r2SCAN predicts that TcFe2P (I-4) has a theoretical band gap Eg of 0.0 eV.
HSEsol predicts that LiBaInP2 (I-4m2) has a theoretical band gap Eg of 1.1 eV.
HSE06 predicts that magnesium metaborate (MgB2O4) (#15) has a theoretical band gap Eg of 7.7 eV.
r2SCAN predicts that Sc3O5 (#1) has a theoretical band gap Eg of 0.6 eV.
r2SCAN gives CoAl2Si (P-3c1) a theoretical band gap Eg of 0.0 eV.
r2SCAN+rVV10 predicts that Sn2Bi2O5 (#4) has a theoretical band gap Eg of 0.0 eV.
GW (G₀W₀@r2SCAN) predicts that Rb6As2TeSe3S4 (#2) has a theoretical band gap Eg of 3.4 eV.
r2SCAN predicts that In4Pd3MnTi8 (#123) has a theoretical band gap Eg of 0.0 eV.
HSE06 predicts that AcS2 (#62) has a theoretical band gap Eg of 1.7 eV.
r2SCAN+rVV10 gives Mg2CoSe3 (P4/nmm) a theoretical band gap Eg of 0.0 eV.
r2SCAN+U gives Cr6Li5O12 (#15) a theoretical band gap Eg of 0.0 eV.
HSE06 gives LiNbVMoB6 (Pnma) a theoretical band gap Eg of 0.0 eV.
r2SCAN+rVV10 gives CrAlPtSe4 (#11) a theoretical band gap Eg of 0.8 eV.
r2SCAN predicts that Ta4Cu2O11 (#15) has a theoretical band gap Eg of 1.5 eV.
r2SCAN gives CrCa2H6 (#225) a theoretical band gap Eg of 0.0 eV.
r2SCAN gives NbSiO4 (P1) a theoretical band gap Eg of 0.2 eV.
r2SCAN+U gives Y2Mn2O5 (Cmcm) a theoretical band gap Eg of 3.2 eV.
HSE06 gives ThCaSrTe4 (#10) a theoretical band gap Eg of 2.0 eV.
r2SCAN gives Zr2HfN4 (#36) a theoretical band gap Eg of 0.2 eV.
r2SCAN gives Ga3LaO3 (#1) a theoretical band gap Eg of 0.0 eV.
r2SCAN predicts that TiMnH (P4/nmm) has a theoretical band gap Eg of 0.0 eV.
r2SCAN+rVV10 predicts that scandium(III) telluride (Sc2Te3) (#148) has a theoretical band gap Eg of 0.5 eV.
HSE06 gives ScAgF6 (#225) a theoretical band gap Eg of 3.2 eV.
HSE06 predicts that Pt4Th3Sb4 (#215) has a theoretical band gap Eg of 0.9 eV.
r2SCAN predicts that Bi4Zn3Ba3 (#52) (remark: without spin-orbit coupling) has a theoretical band gap Eg of 0.3 eV.
HSE06 predicts that Fr2RbScF6 (Fm-3m) has a theoretical band gap Eg of 8.4 eV.
r2SCAN predicts that B2CO (P-4m2) has a theoretical band gap Eg of 2.2 eV.
HSE06 gives terbium orthoferrite (TbFeO3) (#161) (remark: 4f levels left out) a theoretical band gap Eg of 3.9 eV.
HSE06 predicts that Fe2Pb2O5 (#60) has a theoretical band gap Eg of 3.6 eV.
r2SCAN gives Sn2CoSi2 (#147) a theoretical band gap Eg of 0.0 eV.
r2SCAN+rVV10 gives Ti2CO2 (#12) a theoretical band gap Eg of 0.0 eV.
r2SCAN+U gives Mn7CrO8 (P42/mmc) a theoretical band gap Eg of 1.2 eV.